{"compound": "amorphous SiO2 with 4.1 Si-CH3 per nm²", "system": "Cl atom (bonded to Hf; Cl-Hf 2.40 Å; one of 2 alike) of intact adsorbed HfCl4, coverage 0.69 per nm²", "method": "r2SCAN+rVV10", "remark": "one small patch, and a learned potential made the glass; at best metastable, as a reacted form is lower", "perpendicular height above the outermost heavy atom of the adsorbate-free substrate [Å]": 0.1}
{"compound": "H/Si(110) (1 ML, one H on each top Si)", "system": "Xe atom (no bond to the surface) of reacted XeF2 (split into Xe (with no bond to the surface) and 2 × F (on Si)), adsorbate coverage of 0.80 per nm²", "method": "r2SCAN+rVV10", "remark": "other products may be lower", "perpendicular height above the outermost heavy atom of the adsorbate-free substrate [Å]": 4.0}
{"compound": "amorphous Al2O3 with 7.2 OH groups/nm²", "system": "Cl atom (bonded to Si; Cl-Si 2.03 Å; one of 4 alike) of intact adsorbed Si2Cl6, adsorbate coverage of 0.90 per nm²", "method": "r2SCAN+rVV10", "remark": "one small patch, and a learned potential made the glass; the surface is metastable, as it has a lower form; a bond of the surface opens", "perpendicular height above the outermost heavy atom of the adsorbate-free substrate [Å]": 3.4}
{"compound": "hydroxylated monoclinic HfO2(-111) surface (2.3 terminal OH/nm², 2.3 bridging OH/nm²)", "system": "Cl atom (in Cl4Mo; bonded to Mo, and to Hf of the surface; Cl-Mo 2.61 Å, Cl-surface Hf 2.57 Å) of the adsorbed product of the step O-H* + MoCl5 → O-MoCl4* + HCl, adsorbate coverage of 0.76 per nm²", "method": "r2SCAN+rVV10", "remark": "the product may have lower forms", "perpendicular height above the outermost heavy atom of the adsorbate-free substrate [Å]": 1.0}
{"compound": "adsorbate-free Ru (0001) facet", "system": "F atom (in F5Mo; bonded to Mo, and to Ru of the surface; F-Mo 2.11 Å, F-surface Ru 2.16 Å; one of 2 alike) of the adsorbed product of the step MoF6 → MoF5* + F*, adsorbate coverage of 0.99 per nm²", "method": "r2SCAN+rVV10", "remark": "the product may have lower forms", "perpendicular height above the outermost heavy atom of the adsorbate-free substrate [Å]": 2.1}